Simulation summary

Calculations on Ir on Ti's site in rutile TiO2 [P42/mnm] (charge +2, spin 3/2, about D2h symmetry, nucleus: Ir with 6 O at 1.89 to 1.94 Å, part of the defect and with the most spin) with HSE06 hybrid DFT (remark: transition-metal guests' couplings missed their lab check; much of the isotropic part may be the PAW potential's error; the PAW potential made test molecules' isotropic parts too large; the orbital term is left out, and may be large; the isotropic part lacks core polarization; in a test radical the isotropic part was over 25% off the all-electron value) yield an iridium-193 hyperfine tensor eigenvalue closest to zero of -71.3 MHz, a ¹⁹³Ir A-tensor principal component (middle by magnitude) of -71.7 MHz and a largest-magnitude principal component of the Ir-193 HFC tensor of -74.7 MHz.
Calculations on Ir on Si's site in beta-Si3N4 [P63/m] (charge 0, spin 1/2, about Cs symmetry, nucleus: Ir with 5 N at 1.86 to 2.49 Å, part of the defect and with the most spin) with HSE06 hybrid DFT (remark: transition-metal guests' couplings missed their lab check; much of the isotropic part may be the PAW potential's error; the PAW potential made test molecules' isotropic parts too large; the orbital term is left out, and may be large; the isotropic part lacks core polarization; in a test radical the isotropic part was over 25% off the all-electron value) yield an iridium-193 hyperfine tensor eigenvalue closest to zero of -7.47 MHz, a ¹⁹³Ir A-tensor principal component (middle by magnitude) of -52.1 MHz and a largest-magnitude principal component of the Ir-193 HFC tensor of -88.9 MHz.